Computed values

Crystal & Space group & Case & Functional & Formation energy [eV/atom] & expt. \\
\hline
Mg$_{3}$ZrO$_{5}$ & P4$_{2}$/mmc & - & r2SCAN & -2.9 & - \\
Y$_{2}$MoO$_{5}$(O$_{2}$) & P2$_{1}$ & - & r2SCAN+rVV10 & -2.8 & - \\
Ag2Cu3O6 & P-1 & - & HSE06 & -0.2 & - \\
Cu$_{2}$GeO$_{4}$ & I4$_{1}$/a & - & r2SCAN+U+rVV10 & -1.2 & - \\
CuAsSe$_{2}$ & P3m1 & - & r2SCAN+rVV10 & -0.1 & CuAsSe2 (phase not stated): formation enthalpy = -0.191 eV/atom (298 K, EMF) \\
Ni$_{3}$SiH & Pm$\bar{3}$m & - & r2SCAN & -0.3 & - \\
NiCo$_{2}$SnO$_{6}$ & Pc & - & r2SCAN+U+rVV10 & -1.3 & - \\
Ti2RuO5 & Pmn21 & - & r2SCAN+U & -2.7 & - \\
NiTi2NbN5 & C2/m & - & r2SCAN & -1.1 & - \\
BaCuFeO$_{3}$ & I4mm & - & r2SCAN+U & -1.7 & - \\
La$_{2}$TbTiO$_{6}$ & Cmc2$_{1}$ & - & r2SCAN+U & -3.6 & - \\
L12 trititanium aluminide & Pm$\bar{3}$m & - & r2SCAN & -0.3 & Ti3Al (P63/mmc): formation enthalpy = -100.4 kJ/mol, or -0.2602 eV/atom (300 K) \\
MnGeO4 & P2/c & - & r2SCAN & -1.9 & - \\
SrNi$_{4}$Si & Cmcm & - & r2SCAN & -0.2 & - \\
VWN$_{3}$ & C2/c & - & r2SCAN & -0.7 & - \\
hexagonal BaTiHO$_{2}$ & - & spin polarization neglected & r2SCAN & -2.5 & - \\
YBiO & Cmcm & - & r2SCAN+rVV10 & -2.3 & - \\
B6O3N4 & Fdd2 & - & r2SCAN & -1.8 & - \\
YFeSc$_{2}$O$_{6}$ & P$\bar{1}$ & - & r2SCAN+U & -3.4 & - \\
MgCoN & Pnma & - & PBEsol & -0.3 & - \\
K$_{3}$BiCd$_{2}$O$_{6}$ & C2/m & - & r2SCAN+rVV10 & -1.5 & - \\
GaMo$_{3}$N$_{5}$ & Pna2$_{1}$ & - & r2SCAN & -0.5 & - \\
PtV$_{2}$Te$_{3}$ & R$\bar{3}$c & - & r2SCAN+rVV10 & -0.4 & - \\
Sr$_{2}$VO$_{4}$F & C2/c & - & r2SCAN & -3.3 & - \\
KTiO2 & P41212 & - & r2SCAN+rVV10 & -2.6 & - \\
BiAl3Te3 & Cmc21 & - & r2SCAN+rVV10 & -0.4 & - \\
PdSi$_{6}$ & C2/m & - & r2SCAN & -0.1 & - \\
La$_{2}$AlO$_{4}$ & I4/mmm & - & r2SCAN & -3.4 & - \\
TiGaSn & I4/mmm & - & r2SCAN & -0.2 & - \\
Li$_{3}$MgBiTe & R3m & - & r2SCAN+rVV10 & -0.8 & - \\
InWO$_{3}$ & C2/c & - & r2SCAN & -1.8 & - \\
Y$_{2}$Ni$_{2}$O$_{5}$ & P2$_{1}$/c & - & r2SCAN+U & -2.6 & - \\